Calculated properties

1. Heusler Co2MnSi: r2SCAN rigidity modulus 129 GPa, elastic modulus 328 GPa
2. Sr2SbBr in R-3m: r²SCAN+rVV10 rigidity modulus 15.9 GPa, elastic modulus 40 GPa
3. Ca2SbCl in R-3m: r²SCAN+rVV10 rigidity modulus 15 GPa, elastic modulus 38 GPa
4. SrAg2Sn2 in I4/mmm: r2SCAN rigidity modulus 15 GPa, elastic modulus 41 GPa